Simulation summary

[PBE+D3(BJ)] SnCdTe3 (R3m), (11-20) surface, 8.7 Å thin film (remark: doubtful: it includes the strain energy of another functional's geometry): γ_surf = 0.34 J/m^2
[PBE+D3(BJ)] LiCH3S3 (Pna2_1), neutral H-site vacancy (VH) (site 3 of 3), 64-site supercell, all Δμ = 0 relative to the elemental phases: formation energy E_f = 1.71 eV